Simulation summary

formula  space group  case  functional  remark  result
Y2VO5  C2/c  -  revM06  -  calculated ε(lowest unoccupied) − ε(highest occupied) 5.404 eV; maximum site-projected spin moment 0.973 Bohr magnetons
monoclinic In4NAs3  P21, monoclinic  substitutional Fe on the In site (site 2 of 4), substitution level 1/16  DFT-HSE06  -  calculated ε(lowest unoccupied) − ε(highest occupied) 0.000 eV; total spin magnetic moment of the cell 3 Bohr magnetons; maximum site-projected spin moment 3.437 Bohr magnetons
hexagonal Ca3Bi2Sb  P63/mcm, hexagonal  substitutional Ti on the Ca site, 5.56% Ti substitution  SOGGA  -  calculated ε(lowest unoccupied) − ε(highest occupied) 0.000 eV
monoclinic Cd2Hg3Se3Te2  Cm, monoclinic  substitutional P on the Se site (site 3 of 3), substitution level 1/9  DFT-HSE06  -  calculated ε(lowest unoccupied) − ε(highest occupied) 0.000 eV
Ga5AlNP5  Pm  neutral P-on-Ga antisite (site 4 of 5), 24-atom cell  RS-DDH  doubtful: the step to a band edge, which was taken from another method's bands, may not hold here  calculated ε(lowest unoccupied) − ε(highest occupied) 0.422 eV
baddeleyite-type TaNO  -  substitutional Zn on the Ta site, substitution level 1/8  r²SCAN+D3(BJ)  -  calculated ε(lowest unoccupied) − ε(highest occupied) 0.636 eV
orthorhombic ordered ZrI2.5Cl0.5  Amm2, orthorhombic  -  HSE06+D3(BJ)  -  calculated ε(lowest unoccupied) − ε(highest occupied) 0.773 eV
monoclinic ordered NbAs0.5P0.5  C2, monoclinic  substitutional Pb on the P site (site 2 of 2), substitution level 1/9  optPBE-vdW  -  calculated ε(lowest unoccupied) − ε(highest occupied) 0.000 eV
KLiSO4  P31c  Cd substituting for Li, 1 in 6  DD-r²SCANH  -  calculated ε(lowest unoccupied) − ε(highest occupied) 4.279 eV; total spin magnetic moment of the cell 1 Bohr magnetons; maximum site-projected spin moment 0.322 Bohr magnetons
monoclinic Zn2SnSiO6  C2, monoclinic  substitutional Bi on the Sn site, substitution level 1/4  SCAN0  -  calculated ε(lowest unoccupied) − ε(highest occupied) 2.287 eV; total spin magnetic moment of the cell 1 Bohr magnetons; maximum site-projected spin moment 0.248 Bohr magnetons
GeAs2Te4  R-3m  P substituting for Ge, 1 in 4  SG4  -  calculated ε(lowest unoccupied) − ε(highest occupied) 0.000 eV
Sn7Si5  Pm  Mn substituting for Si (site 4 of 5), 1 in 10  DFT-PBEsol  doubtful: the moment doesn't fit the electron count, so bands are partly filled on this k-mesh  calculated ε(lowest unoccupied) − ε(highest occupied) 0.000 eV
Ba2V3O9  P21  K substituting for Ba (10-fold site), 1 in 4  DFT-HSE06  -  calculated ε(lowest unoccupied) − ε(highest occupied) 1.981 eV; total spin magnetic moment of the cell 1 Bohr magnetons; maximum site-projected spin moment 0.762 Bohr magnetons
Mo5S7SeTe2  -  substitutional I on the Te site (site 2 of 2) in a sheet, 16.7% I substitution  HISS  -  calculated ε(lowest unoccupied) − ε(highest occupied) 1.095 eV; total spin magnetic moment of the cell 1 Bohr magnetons; maximum site-projected spin moment 0.701 Bohr magnetons
alpha-As2Te3  -  substitutional Mo on the As site (6-fold site), 25% Mo substitution  DFT-HSE06  -  calculated ε(lowest unoccupied) − ε(highest occupied) 0.000 eV
Sn2TiO4  P42/mbc  Pt substituting for Sn, 1 in 8  DFT-HSE06  -  calculated ε(lowest unoccupied) − ε(highest occupied) 1.293 eV
monoclinic K2SnZrSe4  P2/m, monoclinic  substitutional Hf on the Zr site, substitution level 1/4  DFT-r2SCAN  -  calculated ε(lowest unoccupied) − ε(highest occupied) 0.081 eV
Al2SiO5  Pnnm  Sb substituting for Si, 1 in 4  DD-RSH-CAM  -  calculated ε(lowest unoccupied) − ε(highest occupied) 3.921 eV; total spin magnetic moment of the cell 1 Bohr magnetons
monoclinic Cs2RbInI4  P2/m, monoclinic  substitutional S on the I site (next to 3 Cs, 1 In and 2 Rb), substitution level 1/16  DSH  -  calculated ε(lowest unoccupied) − ε(highest occupied) 2.785 eV; total spin magnetic moment of the cell 1 Bohr magnetons; maximum site-projected spin moment 0.326 Bohr magnetons
orthorhombic Ti3Pt2NiSi3  Imm2, orthorhombic  neutral Ti-on-Pt antisite, periodic cell with 36 atoms  DFT-HSE06  -  calculated ε(lowest unoccupied) − ε(highest occupied) 0.018 eV; total spin magnetic moment of the cell 4 Bohr magnetons; maximum site-projected spin moment 1.265 Bohr magnetons
tetragonal Pb2Sn2S3Se  P4mm, tetragonal  neutral S-on-Se antisite, periodic cell with 32 atoms  DFT-HSE06  -  calculated ε(lowest unoccupied) − ε(highest occupied) 0.762 eV
rock salt CaO  Fm-3m, cubic  substitutional Ge on the O site, 6.25% Ge substitution  DFT-HSE06  -  calculated ε(lowest unoccupied) − ε(highest occupied) 0.351 eV; total spin magnetic moment of the cell 2 Bohr magnetons; maximum site-projected spin moment 0.723 Bohr magnetons
Rb2Cu2STe  Amm2  As substituting for S, 1 in 6  DD-r²SCANH  -  calculated ε(lowest unoccupied) − ε(highest occupied) 2.179 eV; total spin magnetic moment of the cell 1 Bohr magnetons; maximum site-projected spin moment 0.327 Bohr magnetons
tetragonal ordered Sn0.125Ge0.625Si0.25  I-4, tetragonal  substitutional In on the Sn site, 12.5% In substitution  DFT-HSE06  -  calculated ε(lowest unoccupied) − ε(highest occupied) 0.000 eV
cubic ZrRh3B  Pm-3m, cubic  -  DFT-HSE06  -  calculated ε(lowest unoccupied) − ε(highest occupied) 0.073 eV
tetragonal KSb4F13  I-4, tetragonal  neutral Sb vacancy defect, periodic cell with 36 atoms  DD-r²SCANH  -  calculated ε(lowest unoccupied) − ε(highest occupied) 4.816 eV; total spin magnetic moment of the cell 1 Bohr magnetons; maximum site-projected spin moment 0.184 Bohr magnetons
monoclinic ZrSnS3Se  C2/m, monoclinic  substitutional Pb on the Sn site (next to 4 S and 2 Se), substitution level 1/4  DFT-HSE06  -  calculated ε(lowest unoccupied) − ε(highest occupied) 0.000 eV
cubic Nb3Al2C  P4132, cubic  substitutional Cr on the Nb site, 8.33% Cr substitution  PBEsol0  doubtful: the moment doesn't fit the electron count, so bands are partly filled on this k-mesh  calculated ε(lowest unoccupied) − ε(highest occupied) 0.000 eV; total spin magnetic moment of the cell 1.25 Bohr magnetons; maximum site-projected spin moment 2.859 Bohr magnetons
orthorhombic InGa3Al3Sb7  Imm2, orthorhombic  neutral native Ga interstitial, periodic cell with 28 atoms  DFT-HSE06  -  calculated ε(lowest unoccupied) − ε(highest occupied) 0.000 eV
CaCrF5  C2/c  O substituting for F (site 2 of 3), 1 in 20  optPBE-vdW  -  calculated ε(lowest unoccupied) − ε(highest occupied) 0.569 eV
rhombohedral BeCd2Zn5Te8  R3m, rhombohedral  neutral Zn vacancy defect (site 5 of 5), periodic cell with 48 atoms  r²SCAN+rVV10  -  calculated ε(lowest unoccupied) − ε(highest occupied) 0.000 eV
triclinic La2W2O9  P-1, triclinic  substitutional K on the W site (5-fold site), substitution level 1/4  DFT-HSE06  -  calculated ε(lowest unoccupied) − ε(highest occupied) 2.180 eV; total spin magnetic moment of the cell 5 Bohr magnetons; maximum site-projected spin moment 1.056 Bohr magnetons